First-principles data

r²SCAN+D3(BJ) predicts that the (11-20) surface of trigonal Sr2YS3 (P-3m1) (8.1 Å film) has a surface energy of 1.15 J/m2. HSE gives the (11-20) surface of trigonal SnHgS2 (P-3m1) (5.4 Å film) a surface energy of 0.34 J/m2. r²SCAN predicts that the (001) surface of tetragonal Ca8Y (I4/mmm) (10.9 Å film) has a surface energy of 0.53 J/m2. HSE gives the (110) surface of tetragonal Sc3Pt2In (P4/mmm) (9.3 Å film) (remark: doubtful: it includes the strain energy of another functional's geometry) a surface energy of 1.13 J/m2. DFT-LDA gives the (11-20) surface of rhombohedral ordered Hf0.5Ti0.5Ni (R-3m) (8.3 Å film) (remark: doubtful: it includes the strain energy of another functional's geometry) a surface energy of 2.18 J/m2. GGA-PBEsol gives the (001) surface of orthorhombic AgCu3 (Imma) (14.8 Å film) a surface energy of 1.24 J/m2. r²SCAN predicts that the (001) surface of orthorhombic lanthanum cobaltate (Pnma) (10.8 Å film) has a surface energy of 1.37 J/m2. r²SCAN gives the (001) surface of barite-type TlO4Cl (7.5 Å film) a surface energy of 0.11 J/m2. HSEsol gives the (101) surface of tetragonal Mg4NbPd5 (P4/mmm) (8.7 Å film) (remark: doubtful: it includes the strain energy of another functional's geometry) a surface energy of 1.71 J/m2. GGA-PBEsol gives the (100) surface of AuCu3 (I4/mmm) (5.6 Å film) a surface energy of 1.63 J/m2. MACE-MPA-0 (machine-learned potential) predicts that the (110) surface of tetragonal Sc5RhGa4 (P4/mmm) (9.3 Å film) has a surface energy of 1.21 J/m2. GGA-PBEsol gives the (100) surface of orthorhombic KNOF2 (Pnma) (10.3 Å film) a surface energy of 0.17 J/m2. HSE gives the (100) surface of orthorhombic Cd2Zn3S3Se2 (Imm2) (7.9 Å film) a surface energy of 0.37 J/m2. TM predicts that the (0001) surface of trigonal Pt7Au2 (P-31m) (13.7 Å film) (remark: doubtful: it includes the strain energy of another functional's geometry) has a surface energy of 2.00 J/m2. GGA-PBEsol gives the (100) surface of tetragonal IrCo2Pt (P4/nmm) (5.6 Å film) a surface energy of 2.76 J/m2. SevenNet-l3i5 (machine-learned potential) predicts that the (11-20) surface of rhombohedral ScHfP2 (R-3m) (12.9 Å film) has a surface energy of 1.35 J/m2.